Simulation summary

Compound  Symmetry  System  Theory  Remark  Result
tin titanium oxide (SnTiO4)  #164  using the GeTiO4 cell parameters  GGA-PBEsol  -  average nearest-neighbour interatomic distance 1.749 Å; ⟨dNN⟩ (Sn site, 4-fold coordination) 1.827 Å
ordered Mg0.5Zn0.5O  #123  (001)-plane biaxial strain: +3%, cell clamped out of plane  GGA-PBEsol  -  average nearest-neighbour interatomic distance 2.119 Å; minimum first-shell coordination distance d_min of Mg 2.119 Å; longest Mg–X distance (X = first-shell neighbor) 2.188 Å
iron cobalt palladium boride (Fe2CoPdB2)  #28  using the Fe2CoNiB2 cell parameters  GGA-PBEsol  -  average nearest-neighbour interatomic distance 2.087 Å; ⟨dNN⟩ (Pd site, 15-fold coordination) 2.482 Å
Ti2V2Si3Pd  Pm  +2% uniaxial strain along [001], other dimensions held  r²SCAN  -  average nearest-neighbour interatomic distance 2.469 Å; minimum first-shell coordination distance d_min of Pd 2.360 Å; longest Pd–X distance (X = first-shell neighbor) 3.055 Å
NaBSe2  #26  using the NaBS2 cell parameters  GGA-PBE  -  average nearest-neighbour interatomic distance 2.138 Å; mean distance between the Se site and its first-shell neighbors 1.953 Å
monoclinic ZrO2  P21/c  -  DFT-LDA  doubtful  average nearest-neighbour interatomic distance 2.059 Å; minimum first-shell coordination distance d_min of Zr 2.028 Å
Y6ScInN8  C2/m  +2.4% uniaxial strain along [001], other dimensions held  DFT-LDA  -  average nearest-neighbour interatomic distance 2.364 Å; minimum first-shell coordination distance d_min of N 2.300 Å; longest N–X distance (X = first-shell neighbor) 2.471 Å
ordered Sc0.5In0.5N  #8  [001], [010] shear strain component = +2.4%  GGA-PBE  -  average nearest-neighbour interatomic distance 2.127 Å; minimum first-shell coordination distance d_min of N 2.105 Å; longest N–X distance (X = first-shell neighbor) 2.205 Å
TaWS2Se2  P3m1  -4.5% biaxial strain in the (0001) plane, other dimensions held  PBE+D3(BJ)  -  average nearest-neighbour interatomic distance 2.451 Å; minimum first-shell coordination distance d_min of S 2.394 Å; longest S–X distance (X = first-shell neighbor) 2.422 Å
AgAu2Bi intermetallic  #216  using the AgAu2Sn cell parameters  GGA-PBEsol  -  average nearest-neighbour interatomic distance 2.893 Å; ⟨dNN⟩ (Bi site, 8-fold coordination) 2.893 Å
LiPt4Au2Cd intermetallic  #47  (001)-plane biaxial strain: +2.4%, cell clamped out of plane  DFT-LDA  -  average nearest-neighbour interatomic distance 2.787 Å; minimum first-shell coordination distance d_min of Pt 2.759 Å; longest Pt–X distance (X = first-shell neighbor) 2.883 Å
Pd2CuSn intermetallic  #187  using the Au2CuSn cell parameters  r²SCAN  -  average nearest-neighbour interatomic distance 2.692 Å; ⟨dNN⟩ (Pd site, 8-fold coordination) 2.815 Å
barium titanium platinum oxide (Ba4Ti2PtO10)  #64  uniaxial [010] strain of +3%, laterally clamped  GGA-PBEsol  -  average nearest-neighbour interatomic distance 2.125 Å; minimum first-shell coordination distance d_min of O 1.787 Å; longest O–X distance (X = first-shell neighbor) 2.041 Å
Cd2MgSeTe2  #156  (0001)-plane biaxial strain: +2%, cell clamped out of plane  GGA-PBE  -  average nearest-neighbour interatomic distance 2.766 Å; minimum first-shell coordination distance d_min of Mg 2.607 Å; longest Mg–X distance (X = first-shell neighbor) 2.843 Å
ordered GeS0.6Se1.4  #156  using the Sn5S3Se7 cell parameters  rev-vdW-DF2  -  average nearest-neighbour interatomic distance 2.620 Å; ⟨dNN⟩ (Ge site, 6-fold coordination) 2.628 Å
HfZrN2Br2  -  two-dimensional (2D) nanosheet, uniaxial ΔL/L0 = +3% along the in-plane direction orthogonal to a shortest lattice vector  DFT-LDA  -  average nearest-neighbour interatomic distance 2.348 Å; out-of-plane distance between the outermost atoms 6.407 Å; minimum first-shell coordination distance d_min of Br 2.815 Å; longest Br–X distance (X = first-shell neighbor) 3.185 Å; in-plane strain perpendicular to the loading direction -1.175 %